{"compound": "free-standing rhombohedral (R3) HfO2(111) slab with 5 cation layers", "system": "indexed on a 5.1 × 5.1 × 5.1 Å cell, with 4 H2O taken up on each face per 44 Å² cell, faces named by its polarization as cut", "method": "one-shot HSE06 on r²SCAN+rVV10 orbitals and geometries", "remark": "not checked against measurements", "energy of the parent bulk crystal relative to the bulk monoclinic (P21/c) phase [meV per cation]": 211.0}
{"compound": "freestanding (001)-oriented tetragonal ZrO2 (P42/nmc) thin film with a thickness of 6 cation layers", "system": "Miller indices refer to a 3.6 × 3.6 × 5.2 Å cell, 1 O per 26 Å² cell on each surface replaced by 2 F each", "method": "r²SCAN+rVV10", "remark": "not checked against measurements", "energy of the parent bulk crystal relative to the bulk monoclinic (P21/c) phase [meV per cation]": 60.9}
{"compound": "isolated slab with 2 metal-atom layers built from bulk ferroelectric Pca21 Hf0.5Zr0.5O2 in the (001) orientation", "system": "polar c axis, layer-by-layer Hf/Zr ordering, 2 adsorbed H2O per face per 26 Å² surface unit cell", "method": "r²SCAN on r²SCAN+rVV10 geometries", "remark": "not checked against measurements", "energy of the parent bulk crystal relative to the bulk monoclinic (P21/c) phase [meV per cation]": 55.3}